First-principles data

a Cu₂Hf(101̄1) slab (space group #191) (15.6 Å slab) was studied in r2SCAN+SOC, where its WF equals 4.24 eV.

an InPt₂Sc₃(101) slab (space group #123) (12.6 Å slab) was studied in HISS, where its WF equals 3.79 eV.

Within DFT (LDA), a PdRh(101̄0) slab (space group #164) (9.4 Å slab) is found to have a WF of 5.33 eV.

The (111) surface of Ti3Ga (space group Pm-3m) (13.7 Å film) was studied in SG4, where its WF equals 4.26 eV.

a Ga₂PtBa(112̄0) slab (space group #166) (8.6 Å slab) was studied in DFT-PBEsol, where its WF equals 3.32 eV.

Within DFT-HSE06, a neutral Mo-on-S antisite (next to 1 Re and 2 Ti) in a sheet of TiMoReS6 (27-atom cell) (remark: doubtful) is found to have a WF of 4.91 eV.

an AlSc₄Mg₃(110) slab (space group #123) (9.9 Å slab) was studied in DFT-r2SCAN, where its WF equals 3.93 eV.

A (110)-oriented film of AuPdYMg (about 12 Å thick, with silver in place of the outermost gold) was studied in rev-vdW-DF2, where its WF equals 3.61 eV.

Within rev-vdW-DF2, a SnNbY(100) slab (space group #129) (8.3 Å slab) is found to have a WF of 3.88 eV.

Within DFT-HSE06, an AuPdPtTi(100) slab (space group #119) (5.9 Å slab) is found to have a WF of 4.70 eV.

Within AM05, a CoW₂(101) slab (space group #140) (3.7 Å slab) is found to have a WF of 4.11 eV.

A (110)-oriented film of Y₂MgCa (slab thickness of about 8 Å, indexed in the ordered cell, Ca atoms nearest the surface replaced with Na) was studied in DFT-r2SCAN, where its WF equals 3.15 eV.

a CaBe2Ge2-type Pd₂SrSb₂(100) slab (13.9 Å slab) was studied in DFT (LDA), where its WF equals 4.28 eV.

a NbYAsO(100) slab (space group #129) (7.9 Å slab) was studied in DFT-PBEsol, where its WF equals 3.76 eV.

Within DFT-HSE06, a RhCaSb₂(100) slab (space group #129) (8.6 Å slab) is found to have a WF of 3.94 eV.

Within rev-vdW-DF2, the (001) surface of Ba2CuO4 (space group I4/mmm) (19.1 Å film) is found to have a WF of 3.42 eV.

an AlZn₃(110) slab (space group #123) (5.9 Å slab) was studied in r2SCAN+D3(BJ) (remark: doubtful), where its WF equals 4.46 eV.

Within optPBE-vdW, an AlSr₆Sb₂(101̄0) slab (space group #189) (22.4 Å slab) is found to have a WF of 2.86 eV.

Within DFT-HSE06, the (10-10) surface of Al5Si (space group P-62m) (16.9 Å film) is found to have a WF of 4.11 eV.

Within DFT-r2SCAN, a Nb₅Ta₂(110) slab (space group #139) (6.9 Å slab) is found to have a WF of 4.73 eV.

Within DFT-HSE06, a Rh₂MgSi(110) slab (space group #225) (4.2 Å slab) is found to have a WF of 4.21 eV.

a Ga₂AgPd₈(110) slab (space group #12) (11.4 Å slab) was studied in DFT-HSE06, where its WF equals 4.55 eV.

Within DFT-r2SCAN, a PdIrLa₂(110) slab (space group #225) (10.1 Å slab) is found to have a WF of 2.64 eV.

Within HISS, the (110) surface of Sc3TiIr4 (space group P4/mmm) (6.6 Å film) is found to have a WF of 4.34 eV.

a Zn₅Pd₆Y(010) slab (space group #65) (12.3 Å slab) was studied in SOGGA, where its WF equals 4.41 eV.

Within DFT-r2SCAN, the (10-10) surface of Rh2Co (space group P-3m1) (9.1 Å film) is found to have a WF of 4.71 eV.

a Cu₂RhMg₃(110) slab (space group #123) (4.4 Å slab) was studied in DFT-PBEsol, where its WF equals 3.50 eV.

a SnRuMn₂(110) slab (space group #216) (4.3 Å slab) was studied in DFT-r2SCAN, where its WF equals 4.34 eV.

A (100)-oriented film of SnTe₅ (about 11 Å thick, with sulfur in place of the outermost tellurium) was studied in PBEsol+SOC, where its WF equals 5.71 eV.

Within r2SCAN+SOC, the (100) surface of Ta8Pt (space group I4/mmm) (9.6 Å film) is found to have a WF of 3.90 eV.

Within DFT-PBEsol, a B₃N₂As(100) slab (space group #119) (5.7 Å slab) is found to have a WF of 3.98 eV.

a Ni₆Ge₂Si(101̄0) slab (space group #189) (5.6 Å slab) was studied in DFT (LDA), where its WF equals 4.89 eV.